DFT results

Crystal, Theory, Remark, n-type Schottky barrier height [eV], p-type Schottky barrier height [eV]
rhombohedral Bi(0001)/rhombohedral KSmS2(10-11) stack, r²SCAN+rVV10 with HSE06 band edges, this method failed a lab check: a barrier's change between two metals on one substrate; 4f levels left out, 1.13, 1.96
hexagonal WN(10-10)/tetragonal HgCdTe2(001) [zincblende (100)] stack, r²SCAN+rVV10 with HSE06 band edges, this method failed a lab check: a barrier's change between two metals on one substrate, 0.37, 0.06
ZrSe3 monolayer/TaN(110) interface, r²SCAN+rVV10 with HSE06 band edges, "the sheet didn't stay whole; this method failed a lab check: a barrier's change between two contacts, against spectra", 0.157, 1.067
Si(001) contacted by Hf2Pd, r²SCAN with HSE06 band edges, this method failed its lab check, 0.31, 0.81
cubic TbHg(100)/defect chalcopyrite ZnIn2Se4(100) stack, r²SCAN+rVV10 with HSE06 band edges, this method failed a lab check: a barrier's change between two metals on one substrate; 4f levels left out, 0.08, 1.74
Sn4As3 on AlGaN2(0001), r²SCAN with HSE06 band edges, this method failed its lab check, 1.10, 3.09
SiGe(001) contacted by ZrNi3, r²SCAN with HSE06 band edges, this method failed its lab check, 0.55, 0.48
O-terminated diamond(110) contacted by ScAu, r²SCAN with HSE06 band edges, this method failed its lab check, 4.28, 1.02